vanadyl molybdate (P-1, #2) by r²SCAN+U => first-neighbor distance r(V–O) 1.66 angstrom, first-neighbor distance r(Mo–O) 1.75 angstrom
DyNiIn2 (Cmcm) by r2SCAN => plasma frequency 3.63 eV, root-mean-square Fermi velocity 5.03 ×10⁵ m/s, electrical resistivity times electron MFP 20.1 ×10⁻¹⁶ Ω m², minimum plasma energy ħω_p 2.89 eV, largest intraband plasma frequency 4.36 eV, figure of merit ρλ along the optimal transport axis 14.1 ×10⁻¹⁶ Ω m²
lead selenide (I4/mmm, #139) by r²SCAN+rVV10 => conduction-band effective mass 0.28 m_e [expt.: PbSe (Fm-3m): electron mass = 0.3 m_e (density-of-states)]
PtRh4Ca2B4 (Fmmm, #69) by r2SCAN => absorptive part of the interband relative permittivity at 0.5 eV 13, absorptive part of the interband relative permittivity at 0.75 eV 21, absorptive part of the interband relative permittivity at 1 eV 25, absorptive part of the interband relative permittivity at 1.25 eV 25, absorptive part of the interband relative permittivity at 1.5 eV 40, absorptive part of the interband relative permittivity at 2 eV 19
SnZn2Au (Cm, #8) by r2SCAN => ε1 at 633 nm -20, ε2 at 633 nm 25
CdCu2SiTe2S2 (Fmm2, #42) by r²SCAN shifted to the HSE06 gap => a-axis refractive index at 589 nm 2.99, refractive index for 589 nm light polarised parallel to the b-axis 3.13, index of refraction for c-polarized light (589 nm) 3.21
Tm2GeI2 (R-3m) by r²SCAN+rVV10 => formation energy from the elements -1.40 eV/atom
Ga6Fe6Tb (Immm, #71) by r2SCAN => average net Bader charge per Tb atom 1.48 e, average net Bader charge per Fe atom -0.09 e, average net Bader charge per Ga atom -0.16 e